Si(111), with one H on each top Si atom, etch step Cl2(g) → Cl (on a further Si) + Cl (on a further Si), with the surface's Si-Si and Si-Si parted (the first reaction of Cl2 near the Si-Si back bond of (*Si)SiCl3; once the site has reacted with 2 HCl), 1.15 nm² cell | transition-state theory on r2SCAN+rVV10 (remark: this method missed its lab check on barriers; another bond may react more easily) | log10 of the rate of crossing the barrier in s⁻¹ (from the gas at 1 Torr, per free site, 25 °C) -5.3 | log10 of the rate of crossing the barrier in s⁻¹ (from the gas at 1 Torr, per free site, 250 °C) -1.6 | log10 of the rate of crossing the barrier in s⁻¹ (from the gas at 1 Torr, per free site, 600 °C) 0.5 | log10 of the rate constant of crossing the barrier in s⁻¹ (from the adsorbed state, 25 °C) 0.4 | log10 of the rate constant of crossing the barrier in s⁻¹ (from the adsorbed state, 250 °C) 5.5 | log10 of the rate constant of crossing the barrier in s⁻¹ (from the adsorbed state, 600 °C) 8.3